{"formula": "rock salt BaS", "sg": "Fm-3m", "case": "(001) facet, d_slab = 12.9 Å", "measured": "BaS (cubic, Fm-3m): ionisation energy = 4.9 eV (298 K, photoelectric threshold)", "xc": "PBE+D3(BJ)", "ionization energy [eV]": 4.17}
{"formula": "Ga2AlSb3", "sg": "P3m1", "case": "(11-20) surface, 4.4 Å film", "xc": "HSE06@PBE", "ionization energy [eV]": 5.24}
{"formula": "monoclinic intermetallic AgAl5", "sg": "P2/m", "xc": "PET-OMat-S (machine-learned potential)", "bulk modulus [GPa]": 81}
{"formula": "Ga2SeS", "sg": "P-3m1", "case": "sheet, 2 layers", "xc": "PBE+D3(BJ)", "ionization energy [eV]": 5.80}
{"formula": "hexagonal TiPdGe (titanium palladium germanide)", "sg": "P-62m", "case": "(10-10) facet, d_slab = 7.6 Å", "xc": "DFT (PBEsol)", "surface energy [J/m²]": 1.83}
{"formula": "monoclinic W2MoS4Se2", "sg": "Cm", "case": "nanosheet, 1-layer", "xc": "PBE+D3(BJ)", "electron affinity [eV]": 3.78}
{"formula": "rhombohedral Ag", "sg": "R-3m", "case": "(0001) facet, d_slab = 21.3 Å", "xc": "SCC-DFTB (tight binding)", "density of states within about 0.2 eV of the Fermi level [states/eV per atom]": 0.342}
{"formula": "rhombohedral GaAl3P2Sb2", "sg": "R3m", "xc": "DFT (PBE)", "lattice constant a [Å]": 4.151, "lattice constant c [Å]": 40.80, "density [g/cm³]": 3.732, "mean distance to the nearest neighbour [Å]": 2.483, "shortest distance between two atoms [Å]": 2.381}
{"formula": "rhombohedral Li2TaNbO6 (lithium tantalum niobium oxide)", "sg": "R3", "case": "Sn at the Nb position (SnNb), 1 of 4 replaced", "xc": "DFT (PBE)", "substitution energy [eV]": 6.27}
{"formula": "3C-GaP", "case": "(110) facet, d_slab = 15.4 Å", "measured": "surface energy = 1.9 J/m² (zinc-blende, (110) face)", "xc": "DFT (PBEsol)", "surface energy [J/m²]": 0.88}
{"formula": "trigonal TiWN (titanium tungsten nitride)", "sg": "P3m1", "xc": "DFT (PBEsol)", "elastic Debye temperature [K]": 515.2}
{"formula": "hexagonal TaWTe4 (tantalum tungsten telluride)", "sg": "P-6m2", "case": "neutral Te self-interstitial (Te(i)), supercell of 24 atoms", "xc": "rev-vdW-DF2", "largest shift of a host atom [Å]": 0.435}